Calculated properties

bare Cu(111), reaction Ru(tmm)(CO)3 → Ru(CO)3* + tmm* (Ru(tmm)(CO)3 = tricarbonyl(trimethylenemethane)ruthenium) at a full inhibitor layer of 2,2,6,6-tetramethyl-3,5-heptanedione (enol) (bound by Hthd → C11H19O2* + ½ H2; 1.3 per nm²), 1.48 nm² cell, gas at 10 Pa by transition-state theory on optB88-vdW//r2SCAN+rVV10 (remark: not checked against measurements; a higher saddle may lie on the way; from a constrained structure, not a true saddle; the inhibitors move aside, over an unknown barrier; the top may be a constrained point on the way into the layer; with estimated vibrations) => Arrhenius activation energy referenced to the adsorbed state at 250 °C 0.57 eV, lg(k/s⁻¹) for the reaction starting from the adsorbed state, 250 °C 7.6, log10 of the reverse rate constant in s⁻¹ at 250 °C 1.9, lg(r$_{f}$ / s⁻¹) per site, reverse reaction excluded, T = 250 °C -3.5
wurtzite CoO(0001) with 5.7 bridging OH per nm² (a model of native cobalt oxide), reaction O-H* + HfCl4 → O-HfCl3* + HCl at a full inhibitor layer of 3-hexyne (bound by hexyne + H* → C6H11*; 2.8 per nm²), surface cell area 1.40 nm², p = 10 Pa by transition-state theory on HSE06-D3(BJ)//r2SCAN+rVV10 (remark: not checked against measurements; from a constrained structure, not a true saddle; the true top may be higher; with estimated vibrations) => Arrhenius activation energy referenced to the adsorbed state at 250 °C 0.80 eV, lg(k/s⁻¹) for the reaction starting from the adsorbed state, 250 °C 3.9, log10 of the reactive sticking probability at 250 °C -9.4
clean TiN(100) surface, reaction CH3S* + H2 → MeSH + H* at a full inhibitor layer of methanethiol (bound by MeSH → CH3S* + ½ H2; 6.2 per nm²), surface cell area 1.78 nm², p = 10 Pa by transition-state theory on optB88-vdW//r2SCAN+rVV10 (remark: r2SCAN+rVV10 missed its lab check on layers' densities and losses) => Arrhenius activation energy referenced to the adsorbed state at 250 °C 0.87 eV, lg(k/s⁻¹) for the reaction starting from the adsorbed state, 250 °C 4.4, log10 of the reverse rate constant in s⁻¹ at 250 °C 10.7, −k$_{B}$ d ln k$_{des}$/d(1/T) of the gaseous product at 250 °C 0.88 eV, lg(k$_{des}$/s⁻¹) for gaseous product desorption, T = 250 °C 8.4, log10 of the reactive sticking probability at 250 °C -13.3
clean (0001) facet of Ru, reaction [C8H19O3P]* + Ru(tmm)(CO)3 → [C8H19O3P]Ru(tmm)(CO)2* + CO (Ru(tmm)(CO)3 = tricarbonyl(trimethylenemethane)ruthenium) at a full inhibitor layer of octylphosphonic acid (bound by OctPO3H2 → PC8H18O3* + ½ H2; 5.7 per nm²), surface cell area 1.57 nm², p = 10 Pa by transition-state theory on rev-vdW-DF2//r2SCAN+rVV10 (remark: not checked against measurements; a structure isn't fully relaxed; an inhibitor lifts off the surface, over an unknown barrier; from a constrained structure, not a true saddle; with estimated vibrations) => Arrhenius activation energy referenced to the adsorbed state at 250 °C 3.53 eV, lg(k/s⁻¹) for the reaction starting from the adsorbed state, 250 °C -21.5, log10 of the reactive sticking probability at 250 °C -37.3
0.50 ML O/W(110) in the (2×1) phase (3-fold hollow sites), reaction HfCl4 → HfCl3* + Cl* at a full inhibitor layer of (dimethylamino)trimethylsilane (bound by SiMe3(NMe2) → SiC3H9* + C2H6N*; 1.2 per nm²), less one molecule per cell,, surface cell area 1.70 nm², p = 10 Pa by transition-state theory on r2SCAN+rVV10 (remark: not checked against measurements; with estimated vibrations) => Arrhenius activation energy referenced to the adsorbed state at 250 °C 0.15 eV, lg(A/s⁻¹) for the forward reaction of the adsorbed reactant, T = 250 °C 13.1, lg(k/s⁻¹) for the reaction starting from the adsorbed state, 250 °C 11.7, log10 of the reverse rate constant in s⁻¹ at 250 °C 11.6, lg(r$_{f}$ / s⁻¹) per site, reverse reaction excluded, T = 250 °C 4.1
amorphous SiO$_{2}$ surface with an OH density of 4.1 nm⁻², reaction O-H* + Hf(NMe2)4 → O-Hf(NMe2)3* + HNMe2 (Hf(NMe2)4 = tetrakis(dimethylamido)hafnium) at a full inhibitor layer of (dimethylamino)dimethyl(octyl)silane (bound by SiMe2(nOct)(NMe2) + H* → SiC10H23* + C2H7N; 2.8 per nm²), less one molecule per cell,, surface cell area 1.45 nm², p = 10 Pa by transition-state theory on HSE06-D3(BJ)//r2SCAN+rVV10 (remark: not checked against measurements; one patch of a glass that a learned potential made; the reference layer relaxed to a lower form; the slab has a lower form; with estimated vibrations) => Arrhenius activation energy referenced to the adsorbed state at 250 °C 0.72 eV, lg(k/s⁻¹) for the reaction starting from the adsorbed state, 250 °C 1.9, log10 of the reverse rate constant in s⁻¹ at 250 °C 2.4, log10 of the reactive sticking probability at 250 °C -10.1
amorphous HfO$_{2}$ surface with an OH density of 6.7 nm⁻², reaction O-H* + Y(MeCp)3 → O-Y(MeCp)2* + MeCpH (Y(MeCp)3 = tris(methylcyclopentadienyl)yttrium) at a full inhibitor layer of butanethiol (bound by BuSH + OH* → C4H9S* + H2O; 3.3 per nm²), less one molecule per cell,, surface cell area 1.19 nm², p = 10 Pa by transition-state theory on HSE06-D3(BJ)//r2SCAN+rVV10 (remark: not checked against measurements; an unconfirmed saddle; one patch of a glass that a learned potential made; with estimated vibrations) => Arrhenius activation energy referenced to the adsorbed state at 250 °C 0.88 eV, lg(k/s⁻¹) for the reaction starting from the adsorbed state, 250 °C 4.6, log10 of the reverse rate constant in s⁻¹ at 250 °C 6.9, log10 of the reactive sticking probability at 250 °C -1.4
hydroxylated wurtzite ZnO(0001), with 5.6 bridging OH per nm², reaction O-H* + Hf(NMe2)4 → O-Hf(NMe2)3* + HNMe2 (Hf(NMe2)4 = tetrakis(dimethylamido)hafnium) at a full inhibitor layer of aniline (bound by aniline + OH* → C6H6N* + H2O; 4.9 per nm²), 1.44 nm² cell, gas at 10 Pa by transition-state theory on optB88-vdW//r2SCAN+rVV10 (remark: not checked against measurements; from a constrained structure, not a true saddle; the polar slab has an unscreened field; with estimated vibrations) => Arrhenius activation energy referenced to the adsorbed state at 250 °C 6.89 eV, lg(k/s⁻¹) for the reaction starting from the adsorbed state, 250 °C -58.8, log10 of the reactive sticking probability at 250 °C -70.5
Si$_{0.5}$Ge$_{0.5}$(100) with OH on each dimer's Si and H on its Ge, on alternate sides of the row, reaction O-[C3H9Si]* + HfCl4 → O-HfCl3* + [C3H9Si]Cl at a full inhibitor layer of (dimethylamino)trimethylsilane (bound by SiMe3(NMe2) + H* → SiC3H9* + C2H7N; 3.3 per nm²), surface cell area 1.22 nm², p = 10 Pa by transition-state theory on HSE06-D3(BJ)//r2SCAN+rVV10 (remark: not checked against measurements; a higher saddle may lie on the way; one random arrangement of the alloy; with estimated vibrations) => Arrhenius activation energy referenced to the adsorbed state at 250 °C 2.52 eV, lg(k/s⁻¹) for the reaction starting from the adsorbed state, 250 °C -12.1, log10 of the reverse rate constant in s⁻¹ at 250 °C 7.9, log10 of the reactive sticking probability at 250 °C -25.6
bare C54-phase TiSi$_{2}$(001), reaction C2H5O* + H2O → EtOH + OH* at a full inhibitor layer of ethanol (bound by EtOH → C2H5O* + H*; 5.1 per nm²), surface cell area 1.57 nm², p = 10 Pa by transition-state theory on r2SCAN+rVV10 (remark: this method missed its lab check on layers' densities and losses; a barrierless path may exist; the reference surface relaxed to a lower form; the saddle may be that of another motion; the slab has a lower form; the surface rearranged as it relaxed) => Arrhenius activation energy referenced to the adsorbed state at 250 °C 0.16 eV, lg(A/s⁻¹) for the forward reaction of the adsorbed reactant, T = 250 °C 12.1, lg(k/s⁻¹) for the reaction starting from the adsorbed state, 250 °C 10.5, log10 of the reactive sticking probability at 250 °C -4.2
clean (111) facet of Pt, reaction Ru(acac)3 → Ru(acac)2* + acac* (Ru(acac)3 = tris(acetylacetonato)ruthenium), surface cell area 1.67 nm², p = 10 Pa by transition-state theory on r2SCAN+rVV10 (remark: this method missed its lab check on sticking probabilities; a higher saddle may lie on the way; its electronic state is in doubt; the adsorbed molecule has a nearly broken bond; the saddle may be that of another motion) => Arrhenius activation energy referenced to the adsorbed state at 250 °C 0.87 eV, lg(A/s⁻¹) for the forward reaction of the adsorbed reactant, T = 250 °C 12.2, lg(k/s⁻¹) for the reaction starting from the adsorbed state, 250 °C 3.8, lg(r$_{f}$ / s⁻¹) per site, reverse reaction excluded, T = 250 °C 3.6
Si(100)-(2×1), with one H on each dimer atom, carrying the product of Mo(cht)(CO)3 → Mo(cht)(CO)2* + CO, reaction Mo(cht)(CO)2* + H2 → MoH(CO)2(cht·H)* (and then MoC9H10O2 leaves to the gas), surface cell area 1.18 nm², p = 10 Pa by transition-state theory on rev-vdW-DF2//r2SCAN+rVV10 (remark: not checked against measurements; with estimated vibrations) => Arrhenius activation energy referenced to the adsorbed state at 250 °C 1.14 eV, lg(k/s⁻¹) for the reaction starting from the adsorbed state, 250 °C -0.1, log10 of the reverse rate constant in s⁻¹ at 250 °C 9.3, log10 of the reactive sticking probability at 250 °C -12.5
amorphous Si3N4 with 4.3 NH2 and 4.3 NH per nm², reaction N-H* + HfCp(NMe2)3 → N-Hf(C5H5)(NMe2)2* + HNMe2 (HfCp(NMe2)3 = (cyclopentadienyl)tris(dimethylamido)hafnium), 1.16 nm² cell, gas at 10 Pa by transition-state theory on optB88-vdW//r2SCAN+rVV10 (remark: r2SCAN+rVV10 missed its lab check on sticking probabilities; a lower, reacted state exists; its edge-sharing tetrahedra may be unusually reactive; one patch of a glass that a learned potential made; the slab has a lower form) => Arrhenius activation energy referenced to the adsorbed state at 250 °C 0.57 eV, lg(k/s⁻¹) for the reaction starting from the adsorbed state, 250 °C 5.6, log10 of the reverse rate constant in s⁻¹ at 250 °C 10.1, log10 of the reactive sticking probability at 250 °C -2.4
clean (0001) facet of Co, reaction Mo(cht)(CO)3 → Mo(cht)(CO)2* + CO* (Mo(cht)(CO)3 = tricarbonyl(cycloheptatriene)molybdenum), surface cell area 0.84 nm², p = 10 Pa by transition-state theory on rev-vdW-DF2//r2SCAN+rVV10 (remark: this method missed its lab check on sticking probabilities) => Arrhenius activation energy referenced to the adsorbed state at 250 °C 0.23 eV, lg(k/s⁻¹) for the reaction starting from the adsorbed state, 250 °C 10.8, log10 of the reverse rate constant in s⁻¹ at 250 °C 3.5, log10 of the reactive sticking probability at 250 °C 0.0
amorphous MoO3 with 4.1 OH per nm² (a model of molybdenum's native oxide), carrying the product of O-H* + Ru(tmm)(CO)3 → O-Ru(CO)3(tmm·H)*, reaction Ru(CO)3(tmm·H)* + H2 → Ru(CO)2(tmm·H)(H2)* + CO, surface cell area 1.46 nm², p = 10 Pa by transition-state theory on rev-vdW-DF2//r2SCAN+rVV10 (remark: not checked against measurements; one patch of a glass that a learned potential made; the ligand could probably leave far faster unaided; with estimated vibrations) => Arrhenius activation energy referenced to the adsorbed state at 250 °C 1.58 eV, lg(k/s⁻¹) for the reaction starting from the adsorbed state, 250 °C -1.7, log10 of the reverse rate constant in s⁻¹ at 250 °C 8.8, log10 of the reactive sticking probability at 250 °C -12.9
Ge(100)-(2×1) with H-Ge-Ge-H surface dimers (one H per dimer atom), reaction Ge-H* + PH2(tBu) → Ge-PH(tBu)* + H2 (PH2(tBu) = (tert-butyl)phosphine), surface cell area 1.28 nm², p = 10 Pa by transition-state theory on optB88-vdW//r2SCAN+rVV10 (remark: r2SCAN+rVV10 missed its lab check on sticking probabilities; with estimated vibrations) => Arrhenius activation energy referenced to the adsorbed state at 250 °C 1.69 eV, lg(k/s⁻¹) for the reaction starting from the adsorbed state, 250 °C -4.4, log10 of the reverse rate constant in s⁻¹ at 250 °C -6.2, log10 of the reactive sticking probability at 250 °C -17.4
amorphous Al$_{2}$O$_{3}$ surface with an OH density of 7.2 nm⁻², reaction O-H* + MoO2Cl2 → O-MoO2Cl* + HCl at a full inhibitor layer of (dimethylamino)dimethyl(3,3,3-trifluoropropyl)silane (bound by SiMe2(C2H4CF3)(NMe2) + H* → SiC5H10F3* + C2H7N; 1.8 per nm²), surface cell area 1.11 nm², p = 10 Pa by transition-state theory on r2SCAN+rVV10 (remark: not checked against measurements; from a constrained structure, not a true saddle; one patch of a glass that a learned potential made; the slab has a lower form; with estimated vibrations) => Arrhenius activation energy referenced to the adsorbed state at 400 °C 0.73 eV, lg(A/s⁻¹) for the forward reaction of the adsorbed reactant, T = 400 °C 10.5, lg(k/s⁻¹) for the reaction starting from the adsorbed state, 400 °C 5.1, log10 of the reactive sticking probability at 400 °C -9.1
amorphous TiO$_{2}$ with 4.1 OH per square nanometre, following O-H* + MoO$_{2}$Br$_{2}$ → O-MoO$_{2}$Br* + HBr, reaction MoO2Br* + H2 → MoHO2* + HBr, surface cell area 1.46 nm², p = 10 Pa by transition-state theory on optB88-vdW//r2SCAN+rVV10 (remark: not checked against measurements; one patch of a glass that a learned potential made; the precursor's own reaction is doubtful) => Arrhenius activation energy referenced to the adsorbed state at 250 °C 1.21 eV, lg(k/s⁻¹) for the reaction starting from the adsorbed state, 250 °C -1.9, log10 of the reverse rate constant in s⁻¹ at 250 °C 8.8, −k$_{B}$ d ln k$_{des}$/d(1/T) of the gaseous product at 250 °C 0.39 eV, lg(k$_{des}$/s⁻¹) for gaseous product desorption, T = 250 °C 11.2, log10 of the reactive sticking probability at 250 °C -14.2
clean (110) facet of Mo, reaction [C4H9O3P]H* + MoF6 → [C4H9O3P]MoF5* + HF at a full inhibitor layer of butylphosphonic acid (bound by BuPO3H2 → PC4H10O3* + ½ H2; 5.9 per nm²), surface cell area 1.54 nm², p = 10 Pa by transition-state theory on optB88-vdW//r2SCAN+rVV10 (remark: not checked against measurements; each molecule is taken to wait as the bound ion; from a constrained structure, not a true saddle; its electronic state is in doubt; the adsorbed precursor is ionized, so this holds only at about one per cell; with estimated vibrations) => Arrhenius activation energy referenced to the adsorbed state at 400 °C 4.75 eV, lg(k/s⁻¹) for the reaction starting from the adsorbed state, 400 °C -23.3
disordered RuO2 layer on Ru(0001), with 3.8 OH per nm² (a model of ruthenium's native oxide), reaction [C4H10O3P]H* + Ru(EtCp)2 → [C4H10O3P]Ru(EtCp)* + EtCpH (Ru(EtCp)2 = bis(ethylcyclopentadienyl)ruthenium) at a full inhibitor layer of butylphosphonic acid (bound by BuPO3H2 + OH* → PC4H10O3* + H2O; 3.8 per nm²), 1.57 nm² cell, gas at 10 Pa by transition-state theory on r2SCAN+rVV10 (remark: not checked against measurements; a spectator ligand has slipped on or left its metal; from a constrained structure, not a true saddle; one patch of a glass that a learned potential made; with estimated vibrations) => Arrhenius activation energy referenced to the adsorbed state at 250 °C 2.71 eV, lg(A/s⁻¹) for the forward reaction of the adsorbed reactant, T = 250 °C 13.5, lg(k/s⁻¹) for the reaction starting from the adsorbed state, 250 °C -12.5, log10 of the reverse rate constant in s⁻¹ at 250 °C 10.1, log10 of the reactive sticking probability at 250 °C -23.0
hydroxylated m-ZrO$_{2}$(-111) surface (4.5 bridging OH/nm²), reaction O-H* + MoO2(acac)2 → O-MoO2(acac)* + Hacac (MoO2(acac)2 = bis(acetylacetonato)dioxomolybdenum), surface cell area 1.33 nm², p = 10 Pa by transition-state theory on ωB97M-V//r2SCAN+rVV10 (remark: r2SCAN+rVV10 missed its lab check on sticking probabilities; includes a rearrangement of the surface; with estimated vibrations) => Arrhenius activation energy referenced to the adsorbed state at 250 °C 0.95 eV, lg(k/s⁻¹) for the reaction starting from the adsorbed state, 250 °C 5.2
Cu2O(100) with 5.6 bridging OH per nm² (a model of copper's native oxide), carrying the product of O-H* + Ru(dmpd)2 → O-Ru(dmpd)* + Hdmpd, reaction Ru(dmpd)* + H2 → RuH* + Hdmpd, surface cell area 1.43 nm², p = 10 Pa by transition-state theory on optB88-vdW//r2SCAN+rVV10 (remark: not checked against measurements; a bond of the adsorbed molecule is much longer than in the gas; a spin crossing wasn't calculated; the precursor's own reaction is doubtful; the reference surface relaxed to a lower form) => Arrhenius activation energy referenced to the adsorbed state at 250 °C 0.15 eV, lg(k/s⁻¹) for the reaction starting from the adsorbed state, 250 °C 11.9, lg(r$_{f}$ / s⁻¹) per site, reverse reaction excluded, T = 250 °C 1.4
uncovered cubic TaN(100) in a distorted form, reaction RuCpEt(CO)2 → Ru(C5H5)(CO)2* + Et* (RuCpEt(CO)2 = dicarbonyl(cyclopentadienyl)(ethyl)ruthenium), surface cell area 1.54 nm², p = 10 Pa by transition-state theory on rev-vdW-DF2//r2SCAN+rVV10 (remark: this method missed its lab check on sticking probabilities; a structure isn't fully relaxed; its electronic state is in doubt; the ideal slab's distortion is peculiar to this cell) => Arrhenius activation energy referenced to the adsorbed state at 250 °C 0.56 eV, lg(k/s⁻¹) for the reaction starting from the adsorbed state, 250 °C 7.8, log10 of the reverse rate constant in s⁻¹ at 250 °C -2.2, log10 of the reactive sticking probability at 250 °C 0.0